Simulation summary

tetragonal LaGa4 [No. 139] / MS-B86bl / DOS within ~0.2 eV of E_F: 0.361 states/eV per atom
TiPtGe [P63/mmc] / DFT-LDA (remark: doubtful) / DOS within ~0.2 eV of E_F: 0.723 states/eV per atom
tetragonal TiAuIn2 [No. 123], ε_[001] = -1.2%, uniaxial / GGA-PBEsol / DOS within ~0.2 eV of E_F: 0.529 states/eV per atom / mean carrier speed at the Fermi energy: 4.395 10⁵ m/s / strain energy E_s: 0.824 meV/atom / σ_uniaxial (tensile > 0): -1.266 GPa
rhombohedral CuO [No. 160] / r2SCAN meta-GGA / DOS within ~0.2 eV of E_F: 1.148 states/eV per atom
tetragonal Pd2CuSn [No. 139], (010) plane strained biaxially by -4.5%, remaining dimensions unchanged / r2SCAN+SOC / DOS within ~0.2 eV of E_F: 0.340 states/eV per atom / mean carrier speed at the Fermi energy: 8.843 10⁵ m/s / strain energy E_s: 76.55 meV/atom / mean in-plane stress σ_∥ (positive = tensile): -20.13 GPa
orthorhombic Ca2Al3 [No. 71] / r2SCAN+D3(BJ)-ATM / DOS within ~0.2 eV of E_F: 0.537 states/eV per atom / directionally averaged bare plasma frequency: 4.904 eV / ρ × λ (directional average): 14.92 10⁻¹⁶ Ω m²
trigonal TaWS2Se2 [No. 156], (0001) in-plane biaxial strain of +2% / HSE06+D3(BJ) / DOS within ~0.2 eV of E_F: 0.353 states/eV per atom / strain energy E_s: 12.38 meV/atom / mean in-plane stress σ_∥ (positive = tensile): 5.284 GPa
hexagonal Ta4Mo3 [No. 191] / HSE06 hybrid DFT / DOS within ~0.2 eV of E_F: 0.674 states/eV per atom
CrNi5 [Cmmm] / GGA-PBEsol / DOS within ~0.2 eV of E_F: 1.481 states/eV per atom / spin polarization near the Fermi level: 18.39 % / Voigt–Reuss–Hill shear modulus: 111.1 GPa / modulus of elasticity (Hill average): 287.7 GPa / maximum atom-resolved spin moment: 1.168 μB / Poisson's ratio (Hill): 0.294
orthorhombic PtTiCu2 [No. 65] / HISS / DOS within ~0.2 eV of E_F: 0.334 states/eV per atom / mean carrier speed at the Fermi energy: 5.920 10⁵ m/s
tetragonal Ba2Ta2Se2OF2 [No. 139], fixed Ba2V2Se2OF2 cell / r2SCAN meta-GGA / DOS within ~0.2 eV of E_F: 0.345 states/eV per atom
ZrPtS3Te [P3m1] / DFT-LDA / DOS within ~0.2 eV of E_F: 0.233 states/eV per atom